{"formula": "non-crystalline SiO2 with 4.1 surface OH groups per square nanometer", "case": "(2,4-dimethylpentadienyl)(ethylcyclopentadienyl)ruthenium adsorbed on a full inhibitor layer of bis(dimethylamino)dimethylsilane (bound by SiMe2(NMe2)2 + H* → SiC4H12N* + C2H7N; 2.1 per nm²), less one molecule per cell,, 1.45 nm² surface unit cell", "xc": "rev-vdW-DF2//r2SCAN+rVV10", "remark": "not checked against measurements; one patch of a glass that a learned potential made; the reference layer relaxed to a lower form; the slab has a lower form", "molecular adsorption energy (negative if bound) [eV]": -0.80}